Simulation summary

We ran r²SCAN on Ge in Fd-3m (in uniaxial strain normal to (110), lateral lattice held) and found that its longitudinal stiffness coefficient in the linear elastic regime is 151 GPa.